Computed values

ScVAsPO8 (space group Cm) was studied in HSE (remark: doubtful: it includes the strain energy of another functional's geometry), where its E_mix (ref. ScVP2O8 and ScVAs2O8, both C2/m) equals 7.752 meV per atom.